DFT results

VGaAsO (P4/nmm, tetragonal)
functional: r²SCAN
electric field gradient Vzz at O: -4.32 ×10²¹ V/m²
O quadrupolar asymmetry parameter ηQ: 0.00
O quadrupolar coupling magnitude: 2.67 MHz
highest NQR transition frequency for O: 0.802 MHz

Sr2GeSbTe5 (Cmc21, orthorhombic)
functional: r²SCAN+rVV10
electric field gradient Vzz at Ge: -4.14 ×10²¹ V/m²
Ge quadrupolar asymmetry parameter ηQ: 0.40
Ge quadrupolar coupling magnitude: 19.6 MHz
highest NQR transition frequency for Ge: 3.23 MHz
electric field gradient Vzz at Sb: -7.25 ×10²¹ V/m²
Sb quadrupolar asymmetry parameter ηQ: 0.32